First-principles data

Cd4SeS3 in Pmn21, electrons by HSE06+SOC → 900 K Seebeck coefficient when doped to 1e+18 carriers per cubic centimeter -405 uV/K, 900 K Seebeck coefficient when doped to 1e+19 carriers per cubic centimeter -216 uV/K, 900 K Seebeck coefficient when doped to 1e+20 carriers per cubic centimeter -76 uV/K